r2SCAN+D4 predicts that cubic Laves phase ZrCr₂ (remark: in the listed cell's axes, as a mean over any domains of the calculated I4_1/amd structure) has an elastic constant C11 of 151 GPa, an elastic constant C12 of 33.6 GPa, an elastic constant C13 of 33.6 GPa, an elastic constant C33 of 151 GPa, an elastic constant C44 of 59.0 GPa and an elastic constant C66 of 59.0 GPa.

BEEF-vdW gives B4C (Cm) (remark: in the model cell's axes, which needn't be the real crystal's) an elastic constant C11 of 501 GPa, an elastic constant C12 of 94.9 GPa, an elastic constant C13 of 90.2 GPa, an elastic constant C33 of 550 GPa, an elastic constant C44 of 206 GPa and an elastic constant C66 of 187 GPa.

BLYP gives orthorhombic KCN (Pmmn, No. 59) (remark: from a calculation that gave no moduli; in the model cell's axes, which needn't be the real crystal's) an elastic constant C11 of 24.0 GPa, an elastic constant C12 of 4.4 GPa, an elastic constant C13 of 14.0 GPa, an elastic constant C33 of 34.1 GPa, an elastic constant C44 of 0.4 GPa and an elastic constant C66 of 5.0 GPa.

B3LYP predicts that CoBr2 (P-3m1) (remark: it relaxed far from the starting structure; from a calculation that gave no moduli) has an elastic constant C11 of 41.0 GPa, an elastic constant C12 of 14.4 GPa, an elastic constant C13 of 0.1 GPa, an elastic constant C33 of 0.4 GPa, an elastic constant C44 of 0.2 GPa and an elastic constant C66 of 13.3 GPa.

vdW-DF2 predicts that inverse spinel NiFe₂O₄ (Imma, No. 74) (remark: in the model cell's axes, which needn't be the real crystal's) has an elastic constant C11 of 242 GPa, an elastic constant C12 of 97.8 GPa, an elastic constant C13 of 116 GPa, an elastic constant C33 of 223 GPa, an elastic constant C44 of 67.7 GPa and an elastic constant C66 of 49.0 GPa.

DFT (PBE) gives paraelectric SbSI (Pnma) (remark: from a calculation that gave no moduli) an elastic constant C11 of 9.4 GPa, an elastic constant C12 of 1.1 GPa, an elastic constant C13 of 3.0 GPa, an elastic constant C33 of 7.2 GPa, an elastic constant C44 of 3.5 GPa and an elastic constant C66 of 0.1 GPa.

rev-vdW-DF2 gives inverse spinel CoFe₂O₄ (Imma, No. 74) (remark: in the model cell's axes, which needn't be the real crystal's) an elastic constant C11 of 274 GPa, an elastic constant C12 of 127 GPa, an elastic constant C13 of 141 GPa, an elastic constant C33 of 236 GPa, an elastic constant C44 of 59.0 GPa and an elastic constant C66 of 49.6 GPa.